At the r2SCAN+SOC level, neutral Ru on the Li site in LiRuZn2 in No. 225 (32-atom cell) shows a density of states within about 0.4 eV of the Fermi level of 0.558 states/eV per atom.
According to GGA-PBEsol, Si4Ge3C in No. 160 (under +3% of biaxial strain in the (111) plane) has a density of states within about 0.4 eV of the Fermi level of 0.126 states/eV per atom.
According to vdW-DF, a neutral Sn-site vacancy in romarchite (stannous oxide) (under -0.75% of biaxial strain in the (001) plane, 32-atom cell) has a density of states within about 0.4 eV of the Fermi level of 0.118 states/eV per atom.
According to r²SCAN, As substituting for Ge in A15 V3Ge (12.5% As) (remark: doubtful) has a density of states within about 0.4 eV of the Fermi level of 0.992 states/eV per atom.